Crystal & Symmetry & experimental value & Theory & Remark & Formation energy [eV per atom] \\
\hline
In1 N4 Sc3 & Cmmm, orthorhombic & - & SevenNet-l3i5 (machine-learned potential) & - & -1.37 \\
Cr1 N4 Nb2 W1 & Amm2, orthorhombic & - & PET-OMat-S (machine-learned potential) & - & -0.76 \\
Au2Ga2Se3Te & P3m1 & - & PET-OMAD-S (machine-learned potential) & doubtful: it includes the strain energy of another functional's geometry & -0.06 \\
I1 Na1 & P6$_{3}$/mmc, hexagonal & I1 Na1 (rock salt (B1), Fm-3m): formation enthalpy -287.9 kJ/mol (298 K) & LDA & doubtful: it includes the strain energy of another functional's geometry & -1.47 \\